DFT results

| Crystal | Case | Method | Remark | Average anion displacement relative to the cations [angstrom] | Effective charge of an anion over its travel [e] |
|---|---|---|---|---|---|
| polar orthorhombic (Pca21) HfO2 with Ca on 3.12% of the cation sites and compensating vacancies on 1.56% of the O sites | (001) film at +3% biaxial strain, one quasi-random Hf31CaO63 cell, uniform polarization reversal with oxygen crossing the cation planes, through Pbcm | r2SCAN+rVV10 | - | 0.757 | -2.10 |
| Y,Ce-codoped polar orthorhombic (Pca2_1) HfO<sub>2</sub> with Y on 6.25% and Ce on 3.12% of the cation sites and compensating vacancies on 1.56% of the O sites | stress-free, one quasi-random Hf29Y2CeO63 cell, uniform polarization reversal with the polar and spacer layers swapping roles | r2SCAN+rVV10 | - | 0.514 | -1.94 |
| Pca2₁ ZrO<sub>2</sub> with 3.12% Ba on cation sites, compensated by vacancies on 1.56% of O sites | (111) film at 0% biaxial strain, one quasi-random Zr31BaO63 cell, uniform polarization reversal with oxygen crossing the cation planes, through Pbcm | r2SCAN+rVV10 | - | 0.677 | -2.03 |
| polar o-phase of HfO<sub>2</sub> (Pca2₁) | (001) film at +3% biaxial strain, uniform polarization reversal with the polar and spacer layers swapping roles | r2SCAN+rVV10 | - | 0.493 | -1.81 |
| polar orthorhombic (Pca21) HfO<sub>2</sub> with Ce on 6.25% of the cation sites | (111) film at -2% biaxial strain, one quasi-random Hf30Ce2O64 cell, uniform polarization reversal with the polar and spacer layers swapping roles | r2SCAN+rVV10 | - | 0.576 | -1.95 |
| Pca2_1 Hf<sub>0.5</sub>Zr<sub>0.5</sub>O<sub>2</sub>:Ca with 3.12% Ca on the cation sublattice and 1.56% compensating plus 1.56% uncompensated V_O on the O sublattice | stress-free, one quasi-random Zr16Hf15CaO62 cell, uniform polarization reversal through the tetragonal structure | r2SCAN+rVV10 | - | 0.531 | -1.98 |
| polar orthorhombic (Pca21) Hf<sub>0.5</sub>Zr<sub>0.5</sub>O<sub>2</sub> with C on 6.25% of the cation sites | stress-free, one quasi-random Hf15Zr15C2O64 cell, uniform polarization reversal with oxygen crossing the cation planes, through Pbcm | r2SCAN+rVV10 | - | 0.744 | -2.02 |
| Pca2₁ Hf<sub>0.5</sub>Zr<sub>0.5</sub>O<sub>2</sub> with 3.12% Pb on cation sites, compensated by vacancies on 1.56% of O sites | stress-free, one quasi-random Zr16Hf15PbO63 cell, uniform polarization reversal with oxygen crossing the cation planes, through Pbcm | r2SCAN+rVV10 | - | 0.680 | -2.06 |
| polar orthorhombic (Pca21) Hf0.5Zr0.5O2 with Al on 12.5% of the cation sites, Ti on 6.25% of the cation sites and compensating vacancies on 3.12% of the O sites | stress-free, one quasi-random Hf13Zr13Al4Ti2O62 cell, uniform polarization reversal with the polar and spacer layers swapping roles | r2SCAN+rVV10 | a more distorted form of the stress-free polar phase is lower | 0.432 | -1.95 |
| substoichiometric polar Pca2_1 Hf<sub>0.5</sub>Zr<sub>0.5</sub>O<sub>2</sub> with uncompensated oxygen vacancies occupying 1.56% of the O sublattice | stress-free, one quasi-random Hf16Zr16O63 cell, uniform polarization reversal with the polar and spacer layers swapping roles | r2SCAN+rVV10 | - | 0.579 | -1.99 |
| wurtzite AlN with 33.3% In on the cation sublattice | (0001) film at +3% biaxial strain, one quasi-random Al32In16N48 cell, uniform polarization reversal through the layered hexagonal structure | r2SCAN+rVV10 | - | 1.136 | -3.06 |
| Al,Ce-codoped polar orthorhombic (Pca2_1) ZrO<sub>2</sub> with Al on 6.25% and Ce on 3.12% of the cation sites and compensating vacancies on 1.56% of the O sites | stress-free, one quasi-random Zr29Al2CeO63 cell, uniform polarization reversal with oxygen crossing the cation planes, through Pbcm | r2SCAN+rVV10 | - | 0.818 | -2.03 |
| Pca2₁ ZrO<sub>2</sub> with 6.25% Y on cation sites, compensated by vacancies on 1.56% of O sites | (001) film at 0% biaxial strain, one quasi-random Zr30Y2O63 cell, uniform polarization reversal with oxygen crossing the cation planes, through Pbcm | r2SCAN+rVV10 | - | 0.720 | -2.01 |
| polar orthorhombic (Pca21) ZrO2 with In on 3.12% of the cation sites and Nb on 3.12% of the cation sites | stress-free, one quasi-random Zr30InNbO64 cell, uniform polarization reversal with the polar and spacer layers swapping roles | r2SCAN+rVV10 | - | 0.573 | -1.97 |
| V,N-codoped polar orthorhombic HfO<sub>2</sub> (Pca2₁) with V on 3.12% of cation sites and N on 1.56% of anion sites | stress-free, one quasi-random Hf31VO63N cell, uniform polarization reversal with oxygen crossing the cation planes, through Pbcm | r2SCAN+rVV10 | - | 0.701 | -2.05 |
| polar orthorhombic (Pca21) Hf<sub>0.5</sub>Zr<sub>0.5</sub>O<sub>2</sub> with Ce on 6.25% of the cation sites | (111) film at +1% biaxial strain, one quasi-random Hf15Zr15Ce2O64 cell, uniform polarization reversal with oxygen crossing the cation planes, through Pbcm | r2SCAN+rVV10 | - | 0.737 | -2.04 |